Simulation summary

## Sr3Ni3Cu (Cmcm)
r2SCAN results
reflectivity at 450 nm: 48 %
reflectivity at 550 nm: 50 %
reflectivity at 633 nm: 51 %
reflectivity at 650 nm: 51 %

## Ga9Pt2Dy3 (Immm, orthorhombic)
r2SCAN results
reflectivity at 450 nm: 56 %
reflectivity at 550 nm: 56 %
reflectivity at 633 nm: 57 %
reflectivity at 650 nm: 57 %

## ScNiSi (Pnma)
r2SCAN results
remark: metallic, and in good metals electrons carry most of the heat
Wiedemann–Franz estimate of κe at room temperature: 20 W/(m·K)
ratio of bulk modulus to shear modulus: 1.81
longitudinal elastic wave velocity (vl): 7.06 km/s
shear-wave speed cs: 3.98 km/s
average sound velocity: 4.43 km/s
Debye temperature (ΘD): 538 K
minimum lattice contribution to the thermal conductivity: 1.4 W/(m·K)

## InCuTi2 (I4/mmm, tetragonal)
r2SCAN results
remark: metallic, and in good metals electrons carry most of the heat
ratio of bulk modulus to shear modulus: 2.05
longitudinal elastic wave velocity (vl): 5.32 km/s
shear-wave speed cs: 2.89 km/s
average sound velocity: 3.23 km/s
Debye temperature (ΘD): 376 K
minimum lattice contribution to the thermal conductivity: 0.95 W/(m·K)

## AlPt4Eu2Si3 (P-4m2, tetragonal)
r2SCAN results
net spin moment: 0.00 μB per atom

## CoIr5Ga6 (Cmmm)
r2SCAN results
dNN(Co–Ga): 2.55 angstrom
dNN(Ir–Ga): 2.57 angstrom

## CuIrZr4 (Cmmm, orthorhombic)
r2SCAN results
formation energy from the elements: -0.42 eV/atom

## ZnZr3C (Cmcm, orthorhombic)
r2SCAN results
interband ε2 at 0.5 eV: 41
interband ε2 at 0.75 eV: 31
interband ε2 at 1 eV: 29
interband ε2 at 1.25 eV: 26
interband ε2 at 1.5 eV: 24
interband ε2 at 2 eV: 14

## In3Pt2RhLa3 (P-62m, hexagonal)
r2SCAN results
per-atom electron population of the occupied La(5d) states: 2.1
centroid of the occupied La 5d PDOS (EF = 0): -2.53 eV
per-atom electron population of the occupied La(4f) states: 0.2
centroid of the occupied La 4f PDOS (EF = 0): -1.89 eV
per-atom electron population of the occupied Rh(4d) states: 8.4
centroid of the occupied Rh 4d PDOS (EF = 0): -2.10 eV

## ZnAg2Ca3 (P4/mmm, tetragonal)
r2SCAN results
mean atoms-in-molecules (AIM) basin volume for Ca: 15.2 Å³
mean atoms-in-molecules (AIM) basin volume for Ag: 35.0 Å³
mean atoms-in-molecules (AIM) basin volume for Zn: 33.1 Å³

## OsGdB4 (Pbam, orthorhombic)
r2SCAN results
worst-axis ρ0λ: 38.2 ×10⁻¹⁶ Ω m²

## Cs2RbGaBr4 (Imma)
r2SCAN+rVV10 results
formation energy from the elements: -1.60 eV/atom